When a ferroelectric o-phase (Pca21) Hf0.5Zr0.5O2 (001) layer between two grounded N-terminated TiN (111) contacts (8 cation planes thick, ordered alloy, rock-salt TiN strained to fit the film, abrupt single-domain model, polarization counted from cubic fluorite, with 1/2 O added and 1/2 H added for each outermost cation at its top interface, polarized toward the top interface) is calculated with TASK on r2SCAN+rVV10 geometries (remark: not checked against measurements; an electrode reconstructed), the out-of-plane electric field in the film (negative when opposite to the polarization) is 1.6 MV/cm.
When a ferroelectric Pca2_1 Hf0.5Zr0.5O2(001) film sandwiched between Mo(110) electrodes under short-circuit conditions (8 cation planes thick, ordered alloy, bcc Mo strained to fit the film, abrupt single-domain model, polarization counted from cubic fluorite, with 1/6 O removed for each outermost cation at its top interface, polarized toward the top interface) is calculated with LDA on r2SCAN+rVV10 geometries (remark: not checked against measurements), the out-of-plane electric field in the film (negative when opposite to the polarization) is 0.3 MV/cm.